## Y6PtZn5 in Cmmm
HSE06 results
D(E) averaged from about 0.4 eV below to about 0.4 eV above EF: 0.533 states/eV per atom